First-principles data

With HSE06 on r²SCAN geometries, we obtain for one Ti atom inserted into a silicon-rich a-SiN:H network containing 13% hydrogen (charge +3, Fermi level at mid-gap, mean over cells' lowest sites) (remark: not checked against measurements; the glass is a bond-switching model; the guest binds to a flaw of the glass in some cells) a solution energy (atomic Ti reference) of -1.01 eV. With r²SCAN+rVV10 on r²SCAN geometries, we obtain for an extra Ir atom in amorphous Hf2Si2O5N2 (charge -1, Fermi level at mid-gap, mean over cells' lowest sites) (remark: not checked against measurements; a learned potential made the glass) a solution energy referenced to bulk Ir of 2.86 eV and a solution energy (atomic Ir reference) of -4.71 eV. With RPBE on rescaled r²SCAN geometries, we obtain for one F atom captured by the V monovacancy in vanadium(III) nitride (No. 187) (F next to 2 V and 4 N, including the vacancy's formation, F taken from F2 gas, removed V referred to the pure element) (remark: not checked against measurements) a dissolution energy neglecting zero-point vibrations of 4.16 eV and a solution energy with zero-point vibrational energy (ZPVE) evaluated at the r2SCAN level of 4.23 eV. Calculations on the point defect Ga$_{\mathrm{Sc}}$ in ScAl intermetallic (No. 221) (rich limits set by the pure elements or spontaneous vacancies, ignoring other compounds) with RPBE on r²SCAN geometries (remark: not checked against measurements) yield a solution energy of Ga under Sc-rich conditions, relative to bulk Ga of 0.98 eV and a solution energy of Ga under Al-rich conditions, relative to bulk Ga of 0.12 eV. Calculations on Mg on Si's site in Pd2Si (P-62m) (the lowest of the inequivalent sites, rich limits set by the pure elements or spontaneous vacancies, ignoring other compounds) with r2SCAN (remark: not checked against measurements) yield a solution energy of Mg under Pd-rich conditions, relative to bulk Mg of -1.88 eV and a solution energy of Mg under Si-rich conditions, relative to bulk Mg of 0.19 eV. Calculations on the point defect Y$_{\mathrm{Si}}$ in cobalt disilicide (No. 225) with r2SCAN (remark: not checked against measurements) yield a dissolution energy of Y with elemental bulk Y and Si as reference states of 2.24 eV. Calculations on one Ar atom in Si$_{52}$N$_{56}$H$_{16}$ supercell representing Si-rich amorphous SiN:H with 13 at% H (at one cell's lowest site, centred 2.39 Å from the nearest atom of the undisturbed glass, closest contact Ar to H 2.58 Å) with r²SCAN on r²SCAN+rVV10 geometries (remark: not checked against measurements; the glass is a bond-switching model) yield an E$_{sol}$ (vs. free gas, < 0 if bound) of 0.15 eV. With RPBE on r²SCAN geometries, we obtain for interstitial Sb in amorphous ZrB$_2$ (relaxed from the largest voids, mean over sites) (remark: not checked against measurements; a learned potential made the glass) a solution energy referenced to bulk Sb of 2.17 eV. Calculations on the point defect I$_{\mathrm{i}}$ in ruthenium monosilicide (No. 221) (most stable site, I takes a site of Si and pushes that atom out, I next to 8 Ru and 7 Si, host Si displaced off the lattice sites, I taken from I2 gas) with RPBE on rescaled r²SCAN geometries (remark: not checked against measurements; the small cell strains the interstitial, raising its energy) yield a dissolution energy neglecting zero-point vibrations of 11.56 eV and a solution energy with zero-point vibrational energy (ZPVE) evaluated at the r2SCAN level of 11.59 eV. With PBE0-D3(BJ) on r²SCAN+rVV10 geometries, we obtain for one Xe atom in a-GeS$_2$ (at one cell's lowest site, centred 3.81 Å from the nearest atom of the undisturbed glass, closest contact Xe to S 3.88 Å) (remark: not checked against measurements; a learned potential made the glass) an E$_{sol}$ (vs. free gas, < 0 if bound) of -0.45 eV. With RPBE on rescaled r²SCAN geometries, we obtain for the point defect I$_{\mathrm{i}}$ in trinickel aluminide (No. 221) (most stable site, I taken from HI with release of H2) (remark: not checked against measurements; run without spin, though r2SCAN would give the crystal moments; the lowest interstitial has a host atom off its site, which may take a high barrier to reach; in the undisturbed crystal it would dissolve less, bind to vacancies much more strongly and perhaps move faster; the small cell strains the interstitial, raising its energy) a dissolution energy neglecting zero-point vibrations of 6.11 eV and a solution energy with zero-point vibrational energy (ZPVE) evaluated at the r2SCAN level of 6.14 eV. Calculations on an extra La atom in amorphous Si4O5N2 (charge +1, Fermi level at mid-gap, mean over cells' lowest sites) with r2SCAN (remark: not checked against measurements; a learned potential made the glass) yield a solution energy referenced to bulk La of -2.86 eV and a solution energy (atomic La reference) of -6.79 eV. With PBEsol on r²SCAN geometries, we obtain for an isolated Mo atom dissolved in compacted a-SiO$_2$ (charge +1, Fermi level at mid-gap, mean over cells' lowest sites) (remark: not checked against measurements; the glass is a bond-switching model; this method may prefer other sites) a solution energy referenced to bulk Mo of 5.12 eV and a solution energy (atomic Mo reference) of -2.00 eV. With r2SCAN, we obtain for chlorine trapped by the boron vacancy in tantalum diboride (No. 191) (Cl next to 1 B, including the vacancy's formation, Cl taken from HCl with release of H2, removed B referred to the pure element) (remark: not checked against measurements; the real crystal is probably full of vacancies, unlike this ideal one) a dissolution energy neglecting zero-point vibrations of 9.11 eV and a dissolution energy including zero-point vibrational energy of 9.12 eV. With RPBE on rescaled r²SCAN geometries, we obtain for bromine trapped by the molybdenum vacancy in trimolybdenum silicide (No. 223) (Br next to 6 Mo and 3 Si, including the vacancy's formation, Br taken from HBr with release of H2, removed Mo referred to the pure element) (remark: not checked against measurements) a dissolution energy neglecting zero-point vibrations of 5.48 eV and a solution energy with zero-point vibrational energy (ZPVE) evaluated at the r2SCAN level of 5.49 eV. With r2SCAN, we obtain for the point defect Ir$_{\mathrm{V}}$ in divanadium nitride (No. 162) (remark: not checked against measurements) a dissolution energy of Ir with elemental bulk Ir and V as reference states of 2.79 eV. Calculations on an extra scandium atom in fluorosilicate glass (SiOF) with F content of 7% (charge +1, Fermi level at mid-gap, mean over cells' lowest sites) with r2SCAN (remark: not checked against measurements; the glass is a bond-switching model) yield a solution energy referenced to bulk Sc of -0.81 eV and a solution energy (atomic Sc reference) of -4.82 eV. With r2SCAN, we obtain for interstitial Zr in amorphous Si$_3$N$_4$ (charge +3, Fermi level at mid-gap, mean over cells' lowest sites) (remark: not checked against measurements; a learned potential made the glass; the guest binds to a flaw of the glass in some cells) a solution energy referenced to bulk Zr of 1.65 eV and a solution energy (atomic Zr reference) of -4.01 eV. Calculations on the point defect Co$_{\mathrm{Si}}$ in zirconium disilicide (No. 63) (the lowest of the inequivalent sites) with RPBE on r²SCAN geometries (remark: not checked against measurements) yield a dissolution energy of Co with elemental bulk Co and Si as reference states of 0.58 eV. Calculations on the point defect Cu$_{\mathrm{Al}}$ in platinum dialuminide (No. 225) with PBEsol on r²SCAN geometries (remark: not checked against measurements) yield a dissolution energy of Cu with elemental bulk Cu and Al as reference states of 1.41 eV. Calculations on an interstitial Sn atom in amorphous hydrogenated silicon carbonitride, a-SiCN:H, containing 21 at.% H (charge +4, Fermi level at mid-gap, mean over cells' lowest sites) with r2SCAN (remark: not checked against measurements; the glass is a bond-switching model; charge or spin leaves the guest in some cells; the guest binds to a flaw of the glass in some cells) yield a solution energy referenced to bulk Sn of 5.41 eV and a solution energy (atomic Sn reference) of 2.28 eV. Calculations on the point defect W$_{\mathrm{Ir}}$ in iridium monosilicide (No. 62) (rich limits set by the pure elements or spontaneous vacancies, ignoring other compounds) with optB86b-vdW on r²SCAN geometries (remark: not checked against measurements) yield a solution energy of W under Ir-rich conditions, relative to bulk W of 1.62 eV and a solution energy of W under Si-rich conditions, relative to bulk W of 0.33 eV. With RPBE on rescaled r²SCAN geometries, we obtain for bromine trapped by the aluminum vacancy in ruthenium monoaluminide (No. 221) (Br next to 8 Ru and 6 Al, including the vacancy's formation, Br taken from Br2 gas, removed Al referred to the pure element) (remark: not checked against measurements) a dissolution energy neglecting zero-point vibrations of 4.49 eV and a solution energy with zero-point vibrational energy (ZPVE) evaluated at the r2SCAN level of 4.51 eV. Calculations on phosphorus trapped by the silicon vacancy in rhodium monosilicide (No. 62) (P next to 6 Rh and 2 Si, including the vacancy's formation, P taken from PH3 with release of H2, removed Si referred to the pure element) with r²SCAN+rVV10 on rescaled r²SCAN geometries (remark: not checked against measurements) yield a dissolution energy neglecting zero-point vibrations of 0.03 eV and a solution energy with zero-point vibrational energy (ZPVE) evaluated at the r2SCAN level of -0.15 eV. Calculations on the point defect Br$_{\mathrm{i}}$ in gold dialuminide (No. 225) (most stable site, Br next to 4 Al and 1 Au, host Au displaced off the lattice sites, Br taken from Br2 gas) with RPBE on rescaled r²SCAN geometries (remark: not checked against measurements; the lowest interstitial has a host atom off its site, which may take a high barrier to reach; in the undisturbed crystal it would dissolve less, bind to vacancies much more strongly and perhaps move faster) yield a dissolution energy neglecting zero-point vibrations of 3.17 eV and a solution energy with zero-point vibrational energy (ZPVE) evaluated at the r2SCAN level of 3.18 eV. Calculations on the point defect Os$_{\mathrm{N}}$ in hafnium(III) nitride (No. 225) with RPBE on r²SCAN geometries (remark: not checked against measurements) yield a defect formation energy of dissolved Os, chemical potentials set by bulk Os and N$_2$ of 7.47 eV. Calculations on the point defect C$_{\mathrm{i}}$ in hafnium metal (No. 194) (most stable site, C next to 6 Hf, C taken from CH4 with release of H2) with r²SCAN+rVV10 on rescaled r²SCAN geometries (remark: the same calculation in r2SCAN missed its lab check on heats of solution) yield a dissolution energy neglecting zero-point vibrations of -0.93 eV and a solution energy with zero-point vibrational energy (ZPVE) evaluated at the r2SCAN level of -1.48 eV. With HSE06 on r²SCAN geometries, we obtain for interstitial Ir in amorphous Si$_4$O$_5$N$_2$ (charge +1, Fermi level at mid-gap, mean over cells' lowest sites) (remark: not checked against measurements; a learned potential made the glass) a solution energy (atomic Ir reference) of -3.03 eV. Calculations on interstitial C in Re (P63/mmc) (most stable site, C next to 6 Re, C taken from CH4 with release of H2) with RPBE on rescaled r²SCAN geometries (remark: the same calculation in r2SCAN missed its lab check on heats of solution) yield a dissolution energy neglecting zero-point vibrations of 1.62 eV and a solution energy with zero-point vibrational energy (ZPVE) evaluated at the r2SCAN level of 1.10 eV. With optB86b-vdW on r²SCAN geometries, we obtain for the point defect Pt$_{\mathrm{Ni}}$ in Ni$_2$Al$_3$ intermetallic (No. 164) (remark: not checked against measurements) a dissolution energy of Pt with elemental bulk Pt and Ni as reference states of -0.72 eV. With r²SCAN+rVV10 on r²SCAN geometries, we obtain for interstitial Au in amorphous La$_2$O$_3$ (charge 0, mean over cells' lowest sites) (remark: not checked against measurements; a learned potential made the glass; charge or spin leaves the guest in some cells; the glass settled further in some cells) a solution energy referenced to bulk Au of 2.05 eV and a solution energy (atomic Au reference) of -1.77 eV. Calculations on interstitial Pt in amorphous Ni$_{50}$Zr$_{50}$ (relaxed from the largest voids, mean over sites) with r2SCAN (remark: not checked against measurements; a learned potential made the glass) yield a solution energy referenced to bulk Pt of -1.63 eV and an E$_{sol}$ at the TS of the minimum-barrier hop (vs. bulk Pt) of -0.59 eV.